Simulation summary

Si4O5N2/Si(001), Si atom (bonded to 4 Si at 2.38 to 2.60 Å; 1.9 Å from the defect's centre; 4.1 Å into the Si from the interface) at a Si vacancy (charge 0; 5.1 Å into the Si from the interface) in a stack
functional: HSE06
remark: one small model of the interface
intrinsic-atomic-orbital (IAO) charge of Si (ground state): -0.05 e

SiO2/4H-SiC(1-100) interface, Si atom (bonded to 4 C at 1.88 to 1.89 Å; 6.4 Å into the 4H-SiC from the interface) in a stack
functional: HSE06
remark: one small model of the interface
intrinsic-atomic-orbital (IAO) charge of Si (ground state): 1.07 e

SiO2 on (110)-oriented Si0.75Ge0.25 strained to match the silicon lattice, Si atom (bonded to 1 H at 1.48 Å, 2 Si at 2.34 Å and 1 Ge at 2.35 Å; 0.9 Å into the Si0.75Ge0.25 from the interface) in a stack
functional: HSE06
remark: one small model of the interface
intrinsic-atomic-orbital (IAO) charge of Si (ground state): 0.00 e

SiO2/Si(001) (model 4), Si atom (bonded to 4 O at 1.59 to 1.75 Å; 0.0 Å from the defect's centre; 3.4 Å into the amorphous SiO2 from the interface) at a Si dangling bond (backed by three O) (charge +1; 3.4 Å into the amorphous SiO2 from the interface) in a stack
functional: HSE06
remark: one small model of the interface
intrinsic-atomic-orbital (IAO) charge of Si (ground state): 1.85 e